First-principles data

## β-ZrF4(100), reaction Zr(OH)3* + F* + H2O(g) → Zr(OH)4* + HF(g) at a top Zr atom (originally bonded to 6 F), 1.54 nm² cell
r²SCAN+rVV10 results
remark: not checked against measurements
ΔE_uptake of the ligand: 0.48 eV

## GaF3(01-12) at its sixfold site, reaction Ga* + F* + Ga(NMe2)3(g) → Ga(NMe2)* + GaF(NMe2)2(g) at a top Ga atom (originally bonded to 6 F), 2.01 nm² cell
RPBE//r²SCAN+rVV10 results
remark: not checked against measurements; a state may be metastable
ΔE_uptake of the ligand: 0.02 eV

## AgCl(100), reaction Ag* + THF(g) → Ag(THF)* at a top Ag atom (originally bonded to 4 Cl), 1.81 nm² cell
rev-vdW-DF2//r²SCAN+rVV10 results
remark: not checked against measurements; the whole slab distorted, so it may not be the real surface
ΔE_uptake of the ligand: -0.55 eV

## CuCl2(001) surface, reaction Cu(Me2amd)* + Cl* + H(Me2amd)(g) → Cu(Me2amd)2* + HCl(g) (Me2amd = N,N'-dimethylacetamidinate) at a top Cu atom (originally bonded to 4 Cl), 1.67 nm^2 surface supercell
rev-vdW-DF2//r²SCAN+rVV10 results
remark: not checked against measurements; a ligand is more a radical than an anion; a lower magnetic state may exist; a state is an ion pair, not a neutral adsorbed molecule; a state may be metastable; an electron also moves, which the equation doesn't show; its electronic state is in doubt
ΔE_uptake of the ligand: -0.19 eV

## six-coordinate site of α-AlF3(01-12), reaction Al* + F* + SiH4(g) → AlH* + SiH3F(g) at a top Al atom (originally bonded to 6 F), 1.92 nm^2 surface supercell
rev-vdW-DF2//r²SCAN+rVV10 results
remark: not checked against measurements
ΔE_uptake of the ligand: 0.71 eV

## MnCl2(10-14) surface, reaction Mn* + Cl* + CH3COOH(g) → Mn(CH3COO)* + HCl(g) at a top Mn atom (originally bonded to 5 Cl), 1.58 nm^2 surface supercell
rev-vdW-DF2//r²SCAN+rVV10 results
remark: not checked against measurements
ΔE_uptake of the ligand: 0.10 eV

## CaF2(111) surface, reaction Ca* + F* + H2(g) → CaH* + HF(g) at a top Ca atom (originally bonded to 7 F), 1.52 nm^2 surface supercell
rev-vdW-DF2//r²SCAN+rVV10 results
remark: not checked against measurements
ΔE_uptake of the ligand: 2.46 eV

## SnF4(001) surface, reaction Sn(HCOO)3* + F* + HCOOH(g) → Sn(HCOO)4* + HF(g) at a top Sn atom (originally bonded to 6 F), 1.65 nm^2 surface supercell
rev-vdW-DF2//r²SCAN+rVV10 results
remark: not checked against measurements; a state may be metastable
ΔE_uptake of the ligand: -0.24 eV